DFT results

## Bi2NiScO6 in Pc
r²SCAN+U results
sizes of spin moments (with spin-orbit coupling, Ni): 1.69 μB

## PbFeNpO6 in P-31c
r²SCAN+U results
sizes of spin moments (with spin-orbit coupling, Fe): 3.96 μB

## TiSnS2 in P63/mmc
r2SCAN meta-GGA results
sizes of spin moments (with spin-orbit coupling, Ti): 0.57 μB
net spin moment (with spin-orbit coupling): 0.79 μB per formula unit

## TaWMn4 in F-43m
r2SCAN meta-GGA results
sizes of spin moments (with spin-orbit coupling, Mn): 2.09 μB

## La2Y3Sn2 in C2/m
r2SCAN meta-GGA results
sizes of spin moments (with spin-orbit coupling, Y): 0.29 μB

## Sr2LaOsO6 in P21/c
r2SCAN meta-GGA results
sizes of spin moments (with spin-orbit coupling, Os): 1.35 μB

## FrEuCl3 in P4/mbm
r²SCAN+rVV10 results
sizes of spin moments (with spin-orbit coupling, Eu): 6.82 μB
net spin moment (with spin-orbit coupling): 6.98 μB per formula unit

## VAsTe4 in C2/m
r²SCAN+rVV10 results
sizes of spin moments (with spin-orbit coupling, V): 1.68 μB
sizes of spin moments (with spin-orbit coupling, Te): 0.12 μB
net spin moment (with spin-orbit coupling): 1.21 μB per formula unit

## Tl2ScPuS4 in P2/m
r²SCAN+rVV10 results
sizes of spin moments (with spin-orbit coupling, Pu): 4.49 μB

## Sr2CuPoO6 in I4/m
r2SCAN meta-GGA results
sizes of spin moments (with spin-orbit coupling, Cu): 0.67 μB
net spin moment (with spin-orbit coupling): 1.00 μB per formula unit

## Sr2Eu2SnF10 in I4/mmm
r2SCAN meta-GGA results
sizes of spin moments (with spin-orbit coupling, Eu): 6.70 μB
net spin moment (with spin-orbit coupling): 13.86 μB per formula unit

## Am2Br5 in P21/m
r²SCAN+rVV10 results
sizes of spin moments (with spin-orbit coupling, Am): 6.08 μB
net spin moment (with spin-orbit coupling): 12.70 μB per formula unit

## NiSbAsO6 in P-31c
r²SCAN+U results
sizes of spin moments (with spin-orbit coupling, Ni): 1.76 μB

## RhPt6Ga in Fmmm
r2SCAN meta-GGA results
sizes of spin moments (with spin-orbit coupling, Rh): 0.00 μB
net spin moment (with spin-orbit coupling): 0.00 μB per formula unit

## Eu3BiO7 in P-1
r2SCAN meta-GGA results
sizes of spin moments (with spin-orbit coupling, Eu): 5.93 μB
net spin moment (with spin-orbit coupling): 17.93 μB per formula unit

## ScMnSb2 in P4/nmm
r2SCAN meta-GGA results
sizes of spin moments (with spin-orbit coupling, Mn): 4.11 μB

## bismuth chromite in P21/c
r²SCAN+U results
sizes of spin moments (with spin-orbit coupling, Cr): 2.36 μB

## K3NpCl7 in Cm
r²SCAN+U results
sizes of spin moments (with spin-orbit coupling, Np): 2.75 μB
net spin moment (with spin-orbit coupling): 2.87 μB per formula unit

## CsBiMnSe3 in Cmcm
r²SCAN+rVV10 results
sizes of spin moments (with spin-orbit coupling, Mn): 4.21 μB

## Rb2AcPuS4 in P2/m
r²SCAN+rVV10 results
sizes of spin moments (with spin-orbit coupling, Pu): 4.59 μB
net spin moment (with spin-orbit coupling): 4.85 μB per formula unit

## NbCoPt2 in Pmmn
r2SCAN meta-GGA results
sizes of spin moments (with spin-orbit coupling, Co): 1.79 μB

## MnPt5Zn2 in I4/mmm
r2SCAN meta-GGA results
sizes of spin moments (with spin-orbit coupling, Mn): 4.15 μB
sizes of spin moments (with spin-orbit coupling, Pt): 0.09 μB

## NpS2 in Fm-3m
r2SCAN meta-GGA results
sizes of spin moments (with spin-orbit coupling, Np): 2.81 μB
net spin moment (with spin-orbit coupling): 2.87 μB per formula unit

## La3PuO6Cl3 in P21
r²SCAN+U results
sizes of spin moments (with spin-orbit coupling, Pu): 1.95 μB
sizes of spin moments (with spin-orbit coupling, O): 0.08 μB
net spin moment (with spin-orbit coupling): 1.89 μB per formula unit

## WP2O7 in P21
r²SCAN+U results
sizes of spin moments (with spin-orbit coupling, W): 0.94 μB
net spin moment (with spin-orbit coupling): 1.95 μB per formula unit

## LiCa2HgF8 in P-1
r2SCAN meta-GGA results
sizes of spin moments (with spin-orbit coupling, Hg): 0.32 μB
net spin moment (with spin-orbit coupling): 0.97 μB per formula unit

## Pb2InUS6 in R3
r²SCAN+rVV10 results
sizes of spin moments (with spin-orbit coupling, U): 1.08 μB

## BiAmRu2O7 in Imma
r2SCAN meta-GGA results
sizes of spin moments (with spin-orbit coupling, Am): 5.01 μB
sizes of spin moments (with spin-orbit coupling, Ru): 1.01 μB
net spin moment (with spin-orbit coupling): 5.68 μB per formula unit

## Mn5Ir in Amm2
r2SCAN meta-GGA results
sizes of spin moments (with spin-orbit coupling, Mn): 3.67 μB
sizes of spin moments (with spin-orbit coupling, Ir): 0.14 μB

## Am4S7 in P-42m
r2SCAN meta-GGA results
sizes of spin moments (with spin-orbit coupling, Am): 5.73 μB
sizes of spin moments (with spin-orbit coupling, S): 0.15 μB
net spin moment (with spin-orbit coupling): 23.38 μB per formula unit

## MnAl2Po4 in I-42m
r²SCAN+rVV10 results
sizes of spin moments (with spin-orbit coupling, Mn): 4.41 μB

## Zr2TaFe8Al in R3m
r2SCAN meta-GGA results
sizes of spin moments (with spin-orbit coupling, Zr): 0.56 μB
sizes of spin moments (with spin-orbit coupling, Ta): 0.71 μB
net spin moment (with spin-orbit coupling): 15.25 μB per formula unit